Simulation summary

Within DFT (r2SCAN), La2PtCu3Ge4 (space group P-4m2) is found to have a real dielectric function ε1(633 nm) of 0.45 and an imaginary relative permittivity (2nk) at 633 nm of 16.